Simulation summary

non-crystalline In–Ga–Zn oxide with [In]:[Ga]:[Zn] = 1:1:4, Zn atom (bonded to 3 O and 1 H; to 4 O without the defect; 1.56 Å from the defect) at an O vacancy holding one H (charge -1; as H on metal; the missing O was bonded to 1 In and 3 Zn; nearest metals Zn at 1.6 Å, Zn at 1.8 Å, In at 2.0 Å, Zn at 2.1 Å and Zn at 3.5 Å); r2SCAN (remark: not checked against measurements; a learned potential made the glass; it may ionize in a larger cell; metals trap two of the electrons, and in HSE06 such forms are almost never as stable as charge +1; without the cell's charged background, about 0.2 eV higher per unit of positive charge; with the core hole its sign may differ); Zn 1s binding energy shift without final-state effects, relative to the Zn average in the defect-free film: 0.85 eV; initial-state ΔBE(Zn 1s) vs. the same atom without the defect: 0.88 eV
non-crystalline In–Ga–Zn oxide with [In]:[Ga]:[Zn] = 5:1:6, Zn atom (bonded to 5 O; to 4 O without the defect; 3.89 Å from the defect) at interstitial H (charge -1; as H on metal; nearest metals In at 1.9 Å, In at 1.9 Å, In at 2.8 Å, Zn at 3.0 Å and Zn at 3.2 Å); r2SCAN (remark: not checked against measurements; a learned potential made the glass; usually not the lowest form at this charge; without the cell's charged background, about 0.2 eV higher per unit of positive charge; with the core hole its sign may differ); Zn 1s binding energy shift without final-state effects, relative to the Zn average in the defect-free film: -0.04 eV; initial-state ΔBE(Zn 1s) vs. the same atom without the defect: -0.38 eV
amorphous Ga-Zn oxide (Ga:Zn = 2:1), Zn atom (bonded to 5 O; 3.19 Å from the defect) at an O vacancy (charge 0; the missing O was bonded to 3 Ga; nearest metals Ga at 1.4 Å, Ga at 1.6 Å, Ga at 2.3 Å, Zn at 3.2 Å and Ga at 3.3 Å); r2SCAN (remark: not checked against measurements; a learned potential made the glass; with the core hole its sign may differ); Zn 1s binding energy shift without final-state effects, relative to the Zn average in the defect-free film: 0.04 eV; initial-state ΔBE(Zn 1s) vs. the same atom without the defect: 0.21 eV
amorphous Ga-Zn oxide (Ga:Zn = 1:2), Zn atom (bonded to 4 O; 3.91 Å from the defect) at an O vacancy (charge +2; the missing O was bonded to 1 Ga and 2 Zn; nearest metals Zn at 2.5 Å, Zn at 2.5 Å, Ga at 2.9 Å, Ga at 3.1 Å and Ga at 3.4 Å); r2SCAN (remark: not checked against measurements; a learned potential made the glass; includes a lasting rearrangement of the glass; without the cell's charged background, about 0.2 eV higher per unit of positive charge; with the core hole its sign may differ); Zn 1s binding energy shift without final-state effects, relative to the Zn average in the defect-free film: 0.07 eV; initial-state ΔBE(Zn 1s) vs. the same atom without the defect: 0.24 eV
amorphous In-Zn-O with In:Zn = 1:1, Zn atom (bonded to 4 O; 3.98 Å from the defect) at an O vacancy holding one H (charge +1; as H on metal; the missing O was bonded to 2 In and 1 Zn; nearest metals In at 2.0 Å, Zn at 2.1 Å, In at 2.2 Å, In at 3.1 Å and Zn at 3.7 Å); r2SCAN (remark: not checked against measurements; a learned potential made the glass; without the cell's charged background, about 0.2 eV higher per unit of positive charge; with the core hole its sign may differ); Zn 1s binding energy shift without final-state effects, relative to the Zn average in the defect-free film: 0.03 eV; initial-state ΔBE(Zn 1s) vs. the same atom without the defect: 0.04 eV
amorphous In-Zn oxide (In:Zn = 1:2), Zn atom (neighbours O at 1.90, 1.91 and 1.95 Å; H at 1.85 Å; nearest metal In at 3.04 Å; 1.85 Å from the defect) at an O vacancy holding two H (charge +2; as one H on metal and a hydroxyl; the missing O was bonded to 2 In and 2 Zn; nearest metals Zn at 1.9 Å, In at 2.0 Å, In at 2.3 Å, Zn at 3.0 Å and Zn at 3.5 Å); r2SCAN (remark: not checked against measurements; a learned potential made the glass; without the cell's charged background, about 0.2 eV higher per unit of positive charge; with the core hole its sign may differ); Zn 1s binding energy shift without final-state effects, relative to the Zn average in the defect-free film: 0.61 eV; initial-state ΔBE(Zn 1s) vs. the same atom without the defect: 0.65 eV
amorphous InGaZnO4 of low density (5.53 g/cm³), Zn atom (bonded to 4 O; 3.30 Å from the defect) at an O vacancy (charge +2; the missing O was bonded to 1 In, 1 Ga and 1 Zn; nearest metals Ga at 1.8 Å, Zn at 1.8 Å, In at 2.2 Å, Zn at 2.8 Å and Zn at 3.3 Å); r2SCAN (remark: not checked against measurements; a learned potential made the glass; without the cell's charged background, about 0.2 eV higher per unit of positive charge; with the core hole its sign may differ); Zn 1s binding energy shift without final-state effects, relative to the Zn average in the defect-free film: -0.24 eV; initial-state ΔBE(Zn 1s) vs. the same atom without the defect: -0.22 eV
non-crystalline In–Ga–Zn oxide with [In]:[Ga]:[Zn] = 1:3:2, Zn atom (bonded to 4 O; 3.66 Å from the defect) at an O vacancy (charge 0; the missing O was bonded to 2 In, 1 Ga and 1 Zn; nearest metals In at 1.8 Å, In at 1.9 Å, Ga at 2.2 Å, Zn at 2.5 Å and Ga at 3.6 Å); r2SCAN (remark: not checked against measurements; a learned potential made the glass; with the core hole its sign may differ); Zn 1s binding energy shift without final-state effects, relative to the Zn average in the defect-free film: -0.10 eV; initial-state ΔBE(Zn 1s) vs. the same atom without the defect: -0.05 eV
non-crystalline In–Ga–Zn oxide with [In]:[Ga]:[Zn] = 3:1:2, Zn atom (bonded to 4 O; to 5 O without the defect; 2.69 Å from the defect) at interstitial H (charge -1; as a hydroxyl; nearest metals Zn at 2.3 Å, Ga at 2.4 Å, Zn at 2.7 Å, In at 2.8 Å and Ga at 2.8 Å); r2SCAN (remark: not checked against measurements; a learned potential made the glass; it may ionize in a larger cell; metals trap two of the electrons, and in HSE06 such forms are almost never as stable as charge +1; includes a lasting rearrangement of the glass; without the cell's charged background, about 0.2 eV higher per unit of positive charge; with the core hole its sign may differ); Zn 1s binding energy shift without final-state effects, relative to the Zn average in the defect-free film: -0.14 eV; initial-state ΔBE(Zn 1s) vs. the same atom without the defect: 0.11 eV
amorphous Ga-Zn-O with Ga:Zn = 1:1, Zn atom (bonded to 4 O; 3.77 Å from the defect) at interstitial H (charge -1; as H on metal; nearest metals Zn at 1.6 Å, Zn at 1.9 Å, Ga at 2.2 Å, Ga at 3.0 Å and Ga at 3.1 Å); r2SCAN (remark: not checked against measurements; a learned potential made the glass; usually not the lowest form at this charge; without the cell's charged background, about 0.2 eV higher per unit of positive charge; with the core hole its sign may differ); Zn 1s binding energy shift without final-state effects, relative to the Zn average in the defect-free film: 0.28 eV; initial-state ΔBE(Zn 1s) vs. the same atom without the defect: -0.01 eV
non-crystalline In–Ga–Zn oxide with [In]:[Ga]:[Zn] = 2:3:1, Zn atom (bonded to 3 O; to 4 O without the defect; 2.48 Å from the defect) at an O vacancy holding one H (charge +1; as H on metal; the missing O was bonded to 2 In, 1 Ga and 1 Zn; nearest metals Ga at 1.8 Å, In at 2.1 Å, Zn at 2.5 Å, In at 2.5 Å and In at 3.6 Å); r2SCAN (remark: not checked against measurements; a learned potential made the glass; without the cell's charged background, about 0.2 eV higher per unit of positive charge; with the core hole its sign may differ); Zn 1s binding energy shift without final-state effects, relative to the Zn average in the defect-free film: 0.83 eV; initial-state ΔBE(Zn 1s) vs. the same atom without the defect: 0.55 eV
non-crystalline In–Ga–Zn oxide with [In]:[Ga]:[Zn] = 1:1:2, Zn atom (neighbours O at 1.91, 1.92 and 2.00 Å; H at 1.69 Å; nearest metal In at 3.02 Å; 1.69 Å from the defect) at an O vacancy holding two H (charge 0; as two H on metals; the missing O was bonded to 3 In and 1 Zn; nearest metals In at 2.1 Å, Zn at 2.3 Å, In at 2.5 Å, In at 2.6 Å and Zn at 3.4 Å); r2SCAN (remark: not checked against measurements; a learned potential made the glass; includes a lasting rearrangement of the glass; with the core hole its sign may differ); Zn 1s binding energy shift without final-state effects, relative to the Zn average in the defect-free film: 0.81 eV; initial-state ΔBE(Zn 1s) vs. the same atom without the defect: 0.74 eV
amorphous In-Ga-Zn oxide (In:Ga:Zn = 5:1:3), Zn atom (bonded to 4 O; 2.50 Å from the defect) at interstitial H (charge -1; as H on metal; nearest metals Zn at 1.7 Å, In at 1.7 Å, Zn at 2.5 Å, In at 3.1 Å and In at 3.3 Å); r2SCAN (remark: not checked against measurements; a learned potential made the glass; usually not the lowest form at this charge; without the cell's charged background, about 0.2 eV higher per unit of positive charge; with the core hole its sign may differ); Zn 1s binding energy shift without final-state effects, relative to the Zn average in the defect-free film: -0.14 eV; initial-state ΔBE(Zn 1s) vs. the same atom without the defect: -0.34 eV
amorphous In-Zn-O with In:Zn = 1:3, Zn atom (bonded to 4 O; 3.03 Å from the defect) at an O vacancy holding one H (charge +1; as H on metal; the missing O was bonded to 2 In and 2 Zn; nearest metals Zn at 1.8 Å, Zn at 2.3 Å, In at 2.5 Å, In at 2.6 Å and Zn at 2.8 Å); r2SCAN (remark: not checked against measurements; a learned potential made the glass; without the cell's charged background, about 0.2 eV higher per unit of positive charge; with the core hole its sign may differ); Zn 1s binding energy shift without final-state effects, relative to the Zn average in the defect-free film: -0.23 eV; initial-state ΔBE(Zn 1s) vs. the same atom without the defect: -0.03 eV
non-crystalline In–Ga–Zn oxide with [In]:[Ga]:[Zn] = 2:1:2, Zn atom (neighbours O at 1.94, 1.99 and 2.05 Å; H at 1.59 Å; nearest metal Zn at 3.02 Å; 1.59 Å from the defect) at interstitial H (charge -1; as H on metal; nearest metals Zn at 1.6 Å, Zn at 1.7 Å, Ga at 2.8 Å, Zn at 3.3 Å and Ga at 3.3 Å); r2SCAN (remark: not checked against measurements; a learned potential made the glass; usually not the lowest form at this charge; without the cell's charged background, about 0.2 eV higher per unit of positive charge; with the core hole its sign may differ); Zn 1s binding energy shift without final-state effects, relative to the Zn average in the defect-free film: 0.47 eV; initial-state ΔBE(Zn 1s) vs. the same atom without the defect: 0.43 eV
amorphous In-Ga-Zn oxide (In:Ga:Zn = 2:1:3), Zn atom (bonded to 4 O; 3.24 Å from the defect) at interstitial H (charge -1; as H on metal; nearest metals Ga at 1.7 Å, Zn at 2.0 Å, Zn at 2.4 Å, Zn at 2.8 Å and Zn at 3.2 Å); r2SCAN (remark: not checked against measurements; a learned potential made the glass; usually not the lowest form at this charge; without the cell's charged background, about 0.2 eV higher per unit of positive charge; with the core hole its sign may differ); Zn 1s binding energy shift without final-state effects, relative to the Zn average in the defect-free film: 0.14 eV; initial-state ΔBE(Zn 1s) vs. the same atom without the defect: -0.05 eV
amorphous Ga-Zn-O with Ga:Zn = 1:5, Zn atom (bonded to 4 O; 3.77 Å from the defect) (the lower in shift of 2 such) at an O vacancy (charge 0; the missing O was bonded to 4 Zn; nearest metals Zn at 1.6 Å, Zn at 1.7 Å, Zn at 1.7 Å, Zn at 1.9 Å and Zn at 3.7 Å); r2SCAN (remark: not checked against measurements; a learned potential made the glass; with the core hole its sign may differ); Zn 1s binding energy shift without final-state effects, relative to the Zn average in the defect-free film: -0.04 eV; initial-state ΔBE(Zn 1s) vs. the same atom without the defect: 0.01 eV
non-crystalline In–Ga–Zn oxide with [In]:[Ga]:[Zn] = 1:2:1, Zn atom (bonded to 4 O; 3.41 Å from the defect) at interstitial H (charge -1; as H on metal; nearest metals Zn at 1.5 Å, Ga at 2.1 Å, In at 3.3 Å, Zn at 3.4 Å and Ga at 3.5 Å); r2SCAN (remark: not checked against measurements; a learned potential made the glass; usually not the lowest form at this charge; includes a lasting rearrangement of the glass; without the cell's charged background, about 0.2 eV higher per unit of positive charge; with the core hole its sign may differ); Zn 1s binding energy shift without final-state effects, relative to the Zn average in the defect-free film: 0.36 eV; initial-state ΔBE(Zn 1s) vs. the same atom without the defect: 0.25 eV
amorphous In-Ga-Zn oxide (In:Ga:Zn = 4:2:3), Zn atom (bonded to 4 O; to 5 O without the defect; 2.73 Å from the defect) at interstitial H (charge -1; as a hydroxyl; nearest metals Zn at 2.3 Å, Ga at 2.3 Å, Zn at 2.6 Å, Zn at 2.7 Å and In at 2.7 Å); r2SCAN (remark: not checked against measurements; a learned potential made the glass; metals trap two of the electrons, and in HSE06 such forms are almost never as stable as charge +1; without the cell's charged background, about 0.2 eV higher per unit of positive charge; with the core hole its sign may differ); Zn 1s binding energy shift without final-state effects, relative to the Zn average in the defect-free film: 0.01 eV; initial-state ΔBE(Zn 1s) vs. the same atom without the defect: -0.20 eV
amorphous In-Ga-Zn oxide (In:Ga:Zn = 1:3:6), Zn atom (bonded to 4 O; 3.60 Å from the defect) at an O vacancy holding one H (charge -1; as H on metal; the missing O was bonded to 1 In, 2 Ga and 1 Zn; nearest metals Ga at 1.7 Å, Ga at 1.7 Å, Zn at 1.9 Å, In at 2.6 Å and Ga at 3.2 Å); r2SCAN (remark: not checked against measurements; a learned potential made the glass; metals trap two of the electrons, and in HSE06 such forms are almost never as stable as charge +1; without the cell's charged background, about 0.2 eV higher per unit of positive charge; with the core hole its sign may differ); Zn 1s binding energy shift without final-state effects, relative to the Zn average in the defect-free film: 0.54 eV; initial-state ΔBE(Zn 1s) vs. the same atom without the defect: 0.31 eV
amorphous In-Ga-Zn oxide (In:Ga:Zn = 2:1:1), Zn atom (bonded to 4 O; 3.84 Å from the defect) at an O vacancy holding one H (charge +1; as H on metal; the missing O was bonded to 2 Ga and 1 Zn; nearest metals Ga at 1.8 Å, Zn at 1.9 Å, Ga at 2.6 Å, Ga at 2.7 Å and Ga at 3.7 Å); r2SCAN (remark: not checked against measurements; a learned potential made the glass; without the cell's charged background, about 0.2 eV higher per unit of positive charge; with the core hole its sign may differ); Zn 1s binding energy shift without final-state effects, relative to the Zn average in the defect-free film: -0.29 eV; initial-state ΔBE(Zn 1s) vs. the same atom without the defect: -0.06 eV
non-crystalline In–Ga–Zn oxide with [In]:[Ga]:[Zn] = 2:2:1, Zn atom (bonded to 4 O; 2.97 Å from the defect) at interstitial H (charge -1; as H on metal; nearest metals In at 1.9 Å, In at 1.9 Å, Zn at 3.0 Å, Ga at 3.3 Å and In at 3.4 Å); r2SCAN (remark: not checked against measurements; a learned potential made the glass; usually not the lowest form at this charge; without the cell's charged background, about 0.2 eV higher per unit of positive charge; with the core hole its sign may differ); Zn 1s binding energy shift without final-state effects, relative to the Zn average in the defect-free film: 0.20 eV; initial-state ΔBE(Zn 1s) vs. the same atom without the defect: -0.01 eV